{"compound": "ordered Hf0.5Zr0.5O2", "space_group": "Pc", "system": "carbon dopant on an oxygen site, 2Hf+2Zr-coordinated O site (mean 2.19 Å), net spin polarization 0 μB in the +4 charge state and 1 μB in the +3 charge state, +4 state taken in its metastable configuration", "method": "r2SCAN + one-dimensional multiphonon theory with HSE06 coupling", "remark": "it has rearranged away from the named sites; from an extrapolated curve; other routes probably dominate; such values missed their lab check badly, and real capture can be far faster", "direct multiphonon capture cross-section at 300 K (electron capture at charge +4) [cm²]": 2.5e-18}
{"compound": "wurtzite gallium nitride", "system": "rhenium dopant on a gallium site, charge +1, spin 1/2, about Cs symmetry, nucleus: Re with 4 N at 1.93 to 2.04 Å, part of the defect and with the most spin", "method": "r2SCAN on HSE06 geometries", "net spin on the atom (in its Voronoi cell) [electrons]": 0.712}
{"compound": "a-InGaZnO (In:Ga:Zn = 4:1:1)", "system": "O atom (bonded to 4 In; to 3 In without the defect; 3.70 Å from the defect) at an O vacancy (charge +2; the missing O was bonded to 2 In and 1 Zn; nearest metals Zn at 1.9 Å, In at 1.9 Å, In at 2.3 Å, In at 3.1 Å and In at 3.2 Å)", "method": "HSE06 on r2SCAN geometries", "remark": "such values missed their lab check; a learned potential made the glass", "quadrupole coupling C_Q of ¹⁷O [MHz]": 2.36}
{"compound": "Co", "space_group": "Fm-3m", "system": "step along [010] on the (100) surface, unreconstructed, one layer high, from the vicinal (301) surface with terraces 5.2 Å wide", "method": "PBEsol", "remark": "such dipoles came out smaller than the few measured ones", "step dipole moment per period (positive if it lowers the work function) [D]": 0.172}
{"compound": "interstitial H near the Si3N4/Si(111) interface", "system": "distance to interface 1 = 0.6 Å, in a-Si3N4, CN(N) = 1 at q = +1, CN(Si) = 1 at q = -1", "method": "HSE06", "remark": "one site in one model", "net spin moment (charge state +1) [μB]": 0.00, "length of the H atom's shortest bond, to N (charge state +1) [Å]": 1.023, "intrinsic atomic orbital (IAO) charge of the H atom (charge state +1) [e]": 0.32}
{"compound": "α-quartz SiO2", "space_group": "P3221", "system": "Sn on Si's site next to Zr on Si's site, charge +1, spin 1/2, about C1 symmetry, nucleus: Si with 4 O at 1.61 to 1.62 Å, 4.73 Å from the atom with the most spin", "method": "HSE06", "remark": "the isotropic part lacks core polarization", "principal ²⁹Si hyperfine value (smallest in size) [MHz]": 0.50, "principal ²⁹Si hyperfine value (middle in size) [MHz]": 0.78, "principal ²⁹Si hyperfine value (largest in size) [MHz]": 0.81}
{"compound": "splitting of surface-bound SiH2Cl2 into surface-bound SiH2Cl and Cl on the Ni/Si-terminated (111) face of NiSi already carrying 8.6 CO adsorbates per square nanometer", "system": "periodic surface cell of 1.16 square nanometres", "method": "r2SCAN+rVV10//rev-vdW-DF2", "remark": "the same calculation in rev-vdW-DF2 missed its lab check on clean surfaces' barriers; the barrier may be too high, as the path starts above the reactants' lowest state; the layer rearranges into a higher form than its reference, and a lower one may exist", "energy of the transition state relative to the gas-phase reactant [eV]": 2.64}
{"compound": "OH⁻-mediated Si–Si scission of Si(OH)3-Si(GeH3)3 (a cluster representing SiGe) in aqueous medium", "system": "3 extra explicit H2O, [etchant] = 1 M, associative pathway", "method": "ωB97M-V/SMD//B3LYP-D4", "remark": "this method missed its lab check", "Gibbs energy barrier at 25 °C (largest rise from the reactants or any minimum reached first) [kJ/mol]": 54.4, "log10 of the Eyring rate per bond in s⁻¹ (25 °C, 1 mol/L of etchant)": 3.3, "log10 of the second-order Eyring rate constant per bond in L mol⁻¹ s⁻¹ (25 °C, dilute limit)": 6.5}
{"compound": "α-AlF3(01-12) at its fivefold site", "system": "ligand transfer F* + SiCl(CH3)3 → Cl* + SiF(CH3)3, which hands Cl to a top Al atom (originally bonded to 5 F), 1.92 nm² cell", "method": "HSE06-D3(BJ)//r2SCAN+rVV10", "remark": "not checked against measurements; the ligand ends on another atom", "reaction energy (from the most strongly bound state found to the separated products) [eV]": 1.73}
{"compound": "H interstitial in amorphous In-Ge-O (In:Ge = 5:1)", "method": "HSE06 (relaxed in HSE06)", "remark": "a learned potential made the glass; not checked against measurements; some of its traps are shallow in r2SCAN, and may ionise in a larger cell", "standard deviation over sites of the energy as a hydroxyl beside two trapped electrons less that as a hydride (charge -1) [eV]": 0.43}
{"compound": "α-alumina", "space_group": "R-3c", "system": "silicon dopant on an aluminum site complexed with an aluminum vacancy defect, charge 0, C3 symmetry, atom: the defect's Si, with 6 O as neighbours", "method": "r2SCAN", "on-site force constant (stiffest axis, with all other atoms held) [eV/Å²]": 28.9, "on-site force constant (middle axis, with all other atoms held) [eV/Å²]": 28.2, "on-site force constant (softest axis, with all other atoms held) [eV/Å²]": 22.5}
{"compound": "the gas-phase dissociative electron attachment e⁻ + NbCl4(NEtMe) → NbCl4 + NEtMe⁻", "method": "ωB97M-V//ωB97X-D3(BJ)", "remark": "not checked against measurements", "thermochemical threshold energy at 0 K [eV]": 1.80}